Relaxed structures from a DFT study of an ordered monolayer of the thiol C4H10S (R-SH → RS* + ½ H2, R = butyl) on bare Pd(111)

They can include metastable forms, forms that only their symmetry keeps from distorting, and reference structures, such as a clean host or a free molecule. Many lattices were held, and may come from another functional. Learned potentials proposed many of the starting structures, and made any amorphous part.

A slab (4 C, 9 H, 12 Pd and 1 S atoms), relaxed in rev-vdW-DF2 with the first 6 atoms held:
26
Lattice="-4.1264 2.3824 0 0 -4.7647 0 0 0 30" pbc="T T F"
Pd -2.751 -3.176 1
Pd 0 -3.176 1
Pd -1.375 -0.794 1
Pd -1.375 -3.97 3.246
Pd -2.751 -1.588 3.246
Pd 0 -1.588 3.246
Pd -0.003 -4.759 5.502
Pd -1.399 -2.372 5.52
Pd -2.731 0.01 5.518
Pd -4.125 -0.699 7.712
Pd -2.727 -3.066 7.841
Pd -1.399 -0.675 7.846
S -4.124 1.303 9.626
H -0.724 -3.706 10.531
H -3.073 -1.492 10.59
C -4.028 -2.005 10.793
H -2.877 0.524 12.037
C -4.124 2.27 12.232
H -0.938 -0.679 12.369
H -2.007 -2.782 12.52
C -2.944 1.417 12.684
H -0.077 -3.988 12.887
C -3.052 0.996 14.149
H -3.993 0.449 14.334
H -2.22 0.339 14.449
H -3.046 -2.891 14.817

A slab (4 C, 9 H, 12 Pd and 1 S atoms), relaxed in rev-vdW-DF2 with the first 6 atoms held:
26
Lattice="-4.1264 2.3824 0 0 -4.7647 0 0 0 30" pbc="T T F"
Pd -2.751 -3.176 1
Pd 0 -3.176 1
Pd -1.375 -0.794 1
Pd -1.375 -3.97 3.246
Pd -2.751 -1.588 3.246
Pd 0 -1.588 3.246
Pd -4.111 -2.37 5.518
Pd -1.379 -2.405 5.52
Pd -2.746 -0.005 5.503
Pd -1.298 -0.836 7.724
Pd -2.644 -3.207 7.834
Pd -4.038 -0.872 7.84
S -3.731 0.566 9.6
H -1.477 0.297 10.505
H -2.482 -1.154 10.784
C -2.47 -0.053 10.828
C -2.845 0.478 12.206
H -2.889 1.584 12.173
H -3.864 0.136 12.472
H -0.844 0.401 13.026
H -1.791 -1.065 13.297
C -1.856 0.04 13.29
H -2.275 -3.117 14.708
C -2.242 0.545 14.68
H -3.239 0.177 14.974
H -1.521 0.212 15.443

A slab (4 C, 9 H, 12 Pd and 1 S atoms), relaxed in rev-vdW-DF2 with the first 6 atoms held:
26
Lattice="-4.1264 2.3824 0 0 -4.7647 0 0 0 30" pbc="T T F"
Pd -2.751 -3.176 1
Pd 0 -3.176 1
Pd -1.375 -0.794 1
Pd -1.375 -3.97 3.246
Pd -2.751 -1.588 3.246
Pd 0 -1.588 3.246
Pd -0.01 -4.757 5.491
Pd -1.368 -2.365 5.523
Pd -2.761 -0.014 5.527
Pd -2.699 -3.192 7.711
Pd -1.331 -0.835 7.845
Pd -4.061 -0.791 7.851
S -0.399 -4.529 9.633
H -2.477 1.314 10.378
C -1.625 0.834 10.88
H -0.7 -2.045 11.362
H -1.989 -0.086 11.373
C -0.94 -2.998 11.87
H -4.096 -1.048 12.177
H -2.742 -2.28 12.825
C -1.787 -2.746 13.12
H -2.054 1.051 13.58
H -0.781 -0.901 13.71
C -1.07 -1.871 14.147
H -0.147 -2.359 14.503
H -1.704 -1.672 15.025

A slab (8 C, 18 H, 28 Pd and 2 S atoms), relaxed in rev-vdW-DF2 with the first 14 atoms held:
56
Lattice="-9.6282 2.3824 0 0 -4.7647 0 0 0 30" pbc="T T F"
Pd -5.502 -3.176 1
Pd -2.751 -3.176 1
Pd 0 -3.176 1
Pd -6.877 -0.794 1
Pd -4.126 -0.794 1
Pd -1.375 -0.794 1
Pd -8.253 1.589 1
Pd -1.375 -3.97 3.246
Pd -8.253 -1.588 3.246
Pd -5.502 -1.588 3.246
Pd -2.751 -1.588 3.246
Pd 0 -1.588 3.246
Pd -6.877 0.795 3.246
Pd -4.126 0.795 3.246
Pd -6.873 -2.38 5.475
Pd -4.111 -2.354 5.527
Pd -8.254 -0.007 5.492
Pd -5.509 -0.009 5.542
Pd -2.76 0.018 5.504
Pd -0.01 -0.001 5.483
Pd -1.376 -2.392 5.564
Pd -5.495 -3.133 7.719
Pd -8.242 1.605 7.717
Pd -0.021 -3.114 7.816
Pd -6.829 -0.753 7.822
Pd -1.359 -0.75 7.763
Pd -2.728 -3.125 7.873
Pd -4.109 -0.782 7.861
S -8.252 -1.295 9.546
S -3.267 0.334 9.674
H -5.403 -3.261 9.981
H -0.549 -1.471 10.504
H -7.7 0.899 10.475
C -4.697 0.98 10.66
C -8.246 0.025 10.861
H -5.209 0.08 11.044
C -0.014 -1.98 11.33
H -3.73 -1.987 11.351
H -0.598 -2.889 11.567
H -7.665 -0.426 11.686
C -4.248 -2.863 11.784
H -6.172 -1.906 11.955
H -1.912 -0.2 12.271
H -8.994 2.223 12.295
H -3.513 -3.377 12.43
C -5.449 -2.412 12.622
C -9.569 1.316 12.558
H -5.976 1.463 13.014
C -1.323 -0.675 13.074
H -1.882 -1.561 13.415
H -4.538 -0.594 13.42
H -8.997 0.811 13.361
C -5.064 -1.493 13.78
H -1.26 0.03 13.919
H -5.951 -1.164 14.345
H -4.39 -2.006 14.486

A slab (8 C, 18 H, 28 Pd and 2 S atoms), relaxed in rev-vdW-DF2 with the first 14 atoms held:
56
Lattice="-9.6282 2.3824 0 0 -4.7647 0 0 0 30" pbc="T T F"
Pd -5.502 -3.176 1
Pd -2.751 -3.176 1
Pd 0 -3.176 1
Pd -6.877 -0.794 1
Pd -4.126 -0.794 1
Pd -1.375 -0.794 1
Pd -8.253 1.589 1
Pd -1.375 -3.97 3.246
Pd -8.253 -1.588 3.246
Pd -5.502 -1.588 3.246
Pd -2.751 -1.588 3.246
Pd 0 -1.588 3.246
Pd -6.877 0.795 3.246
Pd -4.126 0.795 3.246
Pd -6.882 -2.369 5.499
Pd -4.117 -2.373 5.522
Pd -1.386 -2.395 5.503
Pd -8.239 0.027 5.525
Pd -5.507 -0.017 5.536
Pd -2.757 0 5.491
Pd -9.622 2.376 5.49
Pd -5.466 -3.179 7.713
Pd -9.604 -0.784 7.71
Pd -1.327 -0.814 7.748
Pd -2.688 -3.18 7.835
Pd -4.088 -0.825 7.845
Pd -8.235 1.572 7.847
Pd -6.823 -0.778 7.858
S -3.08 0.201 9.625
S -7.539 -1.977 9.673
H -9.593 -0.632 9.941
H -5.124 -3.316 10.146
C -8.93 -1.208 10.622
C -4.382 0.897 10.75
H -9.521 -2.054 11.015
H -4.887 0.02 11.192
H -3.262 -2.115 11.308
H -7.84 0.529 11.292
C -8.408 -0.31 11.736
C -3.745 -2.977 11.807
H -0.638 -1.606 11.948
H -2.939 -3.527 12.328
H -5.573 -1.932 12.294
H -7.697 -0.87 12.374
C -9.557 0.227 12.596
C -4.777 -2.484 12.827
H -0.499 -3.007 13.013
H -5.274 -3.355 13.295
H -8.501 1.986 13.341
H -3.658 -0.721 13.465
C -9.07 1.127 13.731
C -4.151 -1.603 13.908
H -0.283 -0.864 14.325
H -8.404 0.575 14.416
H -3.386 -2.158 14.475
H -4.905 -1.244 14.626

A slab (8 C, 18 H, 28 Pd and 2 S atoms), relaxed in rev-vdW-DF2 with the first 14 atoms held:
56
Lattice="-6.8773 2.3824 0 1.3755 -7.1471 0 0 0 30" pbc="T T F"
Pd -1.375 -5.558 1
Pd -5.502 -3.176 1
Pd -2.751 -3.176 1
Pd 0 -3.176 1
Pd -4.126 -0.794 1
Pd -1.375 -0.794 1
Pd -5.502 1.589 1
Pd 0 -6.353 3.246
Pd -4.126 -3.97 3.246
Pd -1.375 -3.97 3.246
Pd -5.502 -1.588 3.246
Pd -2.751 -1.588 3.246
Pd 0 -1.588 3.246
Pd -4.126 0.795 3.246
Pd -5.493 -4.767 5.485
Pd -2.737 -4.759 5.501
Pd 0.002 -4.773 5.546
Pd -4.126 -2.369 5.503
Pd -1.386 -2.39 5.529
Pd -5.492 0.003 5.528
Pd -2.74 0.008 5.495
Pd 0.01 -3.159 7.778
Pd -5.565 -3.1 7.779
Pd -2.662 -3.128 7.821
Pd -4.08 -0.823 7.812
Pd -1.297 -0.778 7.777
Pd -5.475 1.505 7.771
Pd -1.369 -5.526 7.861
S -4.154 -3.929 9.314
S -2.873 0.065 9.566
H -5.897 0.557 10.194
H -5.5 -1.138 10.389
C -5.429 -0.157 10.897
C -4.147 -3.525 11.118
C -3.969 0.214 11.083
H -3.83 -2.474 11.196
H -1.27 -2.108 11.259
H 0.637 -5.453 11.367
H -0.939 -3.837 11.4
H -3.84 1.25 11.437
H -0.362 -0.021 11.466
H -3.356 -4.153 11.557
C -5.499 -3.787 11.763
H -3.471 -0.444 11.818
C -0.828 -2.871 11.925
C -6.232 -0.188 12.2
H -6.136 0.779 12.724
H -1.42 -2.91 12.855
H -5.812 -0.944 12.886
C -5.427 -3.696 13.292
H -0.637 -5.528 13.606
H -5.011 -2.716 13.589
H -4.712 -4.45 13.67
H -1.7 -0.131 13.692
C 0.086 -6.286 13.948
H 0.15 -6.222 15.045

A slab (4 C, 9 H, 16 Pd and 1 S atoms), relaxed in rev-vdW-DF2 with the first 8 atoms held:
30
Lattice="2.7509 4.7647 0 -2.7509 4.7647 0 0 0 30" pbc="T T F"
Pd 0 1.589 1
Pd -1.375 3.971 1
Pd 1.376 3.971 1
Pd 0 6.354 1
Pd 0 3.177 3.246
Pd -1.375 5.559 3.246
Pd 1.376 5.559 3.246
Pd 0 7.942 3.246
Pd -0.013 4.759 5.509
Pd 2.733 4.761 5.491
Pd 1.362 7.136 5.492
Pd -1.374 7.147 5.568
Pd -1.444 3.938 7.735
Pd -0.066 1.555 7.777
Pd 1.311 3.899 7.838
Pd -0.092 6.34 7.85
S 1.008 5.332 9.6
H -1.21 4.45 10.155
H 0.394 2.575 10.59
C -0.281 4.611 10.734
C 0.2 3.322 11.383
H -0.467 5.404 11.481
H 0.956 7.4 11.831
H 1.16 3.494 11.906
H -0.233 0.691 12.233
C -0.839 2.777 12.37
C -0.401 1.459 13.007
H -1.034 3.529 13.156
H 0.542 1.582 13.567
H 1.592 5.84 13.708

A slab (4 C, 9 H, 16 Pd and 1 S atoms), relaxed in rev-vdW-DF2 with the first 8 atoms held:
30
Lattice="-5.5019 0 0 0 -4.7647 0 0 0 30" pbc="T T F"
Pd -2.751 -3.176 1
Pd 0 -3.176 1
Pd -4.126 -0.794 1
Pd -1.375 -0.794 1
Pd -4.126 -3.97 3.246
Pd -1.375 -3.97 3.246
Pd -2.751 -1.588 3.246
Pd 0 -1.588 3.246
Pd -0.008 -4.755 5.53
Pd -4.14 -2.396 5.487
Pd -1.384 -2.394 5.501
Pd -2.745 -0.036 5.52
Pd -2.823 -3.226 7.733
Pd -0.054 -3.25 7.83
Pd -4.177 -0.824 7.768
Pd -1.473 -0.827 7.838
S -0.442 -1.857 9.612
H -2.522 -3.113 9.992
C -1.816 -2.563 10.65
H -2.353 -1.69 11.057
H -0.739 -4.318 11.29
C -1.279 -3.467 11.747
H -3.137 -4.542 12.015
H -0.538 -2.92 12.362
C -2.415 -3.981 12.639
H -2.977 -3.12 13.048
H -1.33 -0.949 13.401
C -1.908 -0.092 13.784
H -2.739 -0.489 14.389
H -1.247 -4.285 14.455

A slab (4 C, 9 H, 16 Pd and 1 S atoms), relaxed in rev-vdW-DF2 with the first 8 atoms held:
30
Lattice="2.7509 4.7647 0 -2.7509 4.7647 0 0 0 30" pbc="T T F"
Pd 0 1.589 1
Pd -1.375 3.971 1
Pd 1.376 3.971 1
Pd 0 6.354 1
Pd 0 3.177 3.246
Pd -1.375 5.559 3.246
Pd 1.376 5.559 3.246
Pd 0 7.942 3.246
Pd -1.36 2.383 5.489
Pd 0.016 4.754 5.498
Pd -1.359 7.146 5.507
Pd -2.745 4.771 5.567
Pd 0.057 6.318 7.74
Pd 0.046 1.541 7.818
Pd -1.32 3.942 7.795
Pd 1.485 3.96 7.847
S 0.313 3.021 9.575
H -0.618 6.253 10.169
H -0.061 0.31 10.625
C -1.434 6.721 10.75
C 0.414 0.925 11.415
H -0.999 7.426 11.48
H -1.253 2.263 11.735
H -1.701 5.004 12.007
H 0.637 4.7 12.134
C -0.656 1.539 12.32
C 1.169 5.252 12.927
H -0.164 2.12 13.123
H 1.737 4.518 13.525
H 0.413 5.707 13.587
